Within HSE06, Cr replacing Zr (CrZr) in m-ZrO$_{2}$ (charge +1, spin 1/2, about C1 symmetry, nucleus: Zr with 7 O at 2.03 to 2.30 Å, 3.13 Å from the atom with the most spin) (remark: hardly checked against measurements for such a metal; the isotropic part is numerically unsure by about 3 MHz; the isotropic part lacks core polarization) is found to have an isotropic ⁹¹Zr HFCC of -21.0 MHz.